[r2SCAN+U] monoclinic lanthanum cobalt manganite: mean Bader charge on lanthanum atoms = 2.16 e, mean Bader charge on cobalt atoms = 1.42 e, mean Bader charge on manganese atoms = 1.97 e, mean Bader charge on oxygen atoms = -1.28 e
[r2SCAN+rVV10] Br5 Hg1 Tl1 (C2/c): nearest-neighbour Tl–Br distance = 2.59 Å, nearest-neighbour Hg–Br distance = 2.69 Å
[r²SCAN] CuCr4VSe8 (F-43m): magnetic moment on the copper atom = -0.11 μ_B, magnetic moment on the chromium atom = 2.96 μ_B, magnetic moment on the vanadium atom = 1.96 μ_B
[r²SCAN] Be1 Ga2 S4 (I-42m): modulus of the gallium nuclear quadrupole coupling e²Qq/h = 1.03 MHz, highest zero-field quadrupole resonance frequency of the Ga nuclei = 0.515 MHz, Vzz(S) = -11.4 ×10²¹ V/m², asymmetry parameter η of the S EFG tensor = 0.48, modulus of the sulfur nuclear quadrupole coupling e²Qq/h = 19.1 MHz, highest zero-field quadrupole resonance frequency of the S nuclei = 9.90 MHz
[r²SCAN] RuMo2Se4 (P-1): E_form = -0.68 eV atom⁻¹
[r²SCAN] Cd2 H2 O6 S1 (P2_1/c): E_form = -1.40 eV atom⁻¹
[r²SCAN] Ag1 Ca2 Cu2 Pd5 (P4/mbm): mean Bader charge on calcium atoms = 1.39 e, mean Bader charge on palladium atoms = -0.52 e, mean Bader charge on copper atoms = -0.06 e, mean Bader charge on silver atoms = -0.07 e
[r²SCAN] Co1 Ir1 Rh6 (P4/mmm): nearest-neighbour Rh–Rh distance = 2.66 Å, nearest-neighbour Co–Rh distance = 2.67 Å, nearest-neighbour Rh–Ir distance = 2.68 Å
[r2SCAN+rVV10] Al1 Cr4 Li1 Te8 (F-43m): magnitude of the Cr spin magnetic moment with spin-orbit coupling = 3.14 μ_B, magnitude of the Te spin magnetic moment with spin-orbit coupling = 0.13 μ_B, spin contribution to the total magnetic moment with SOC = 12.01 μB per formula unit
[r2SCAN+rVV10] PbIF (P4/nmm): K0 = 27 GPa
[r2SCAN+rVV10] Y8CTe3S3 (R-3m): Vzz(C) = -0.05 ×10²¹ V/m², asymmetry parameter η of the C EFG tensor = 0.00, Vzz(Te) = 7.32 ×10²¹ V/m², asymmetry parameter η of the Te EFG tensor = 0.38, Vzz(S) = 0.70 ×10²¹ V/m², asymmetry parameter η of the S EFG tensor = 0.67
[r²SCAN] Ba1 Cs1 F6 Rh1 (F-43m): fluorine 2p occupation number per atom = 5.7, fluorine 2p band centre (filled states only, valence band top at zero) = -3.98 eV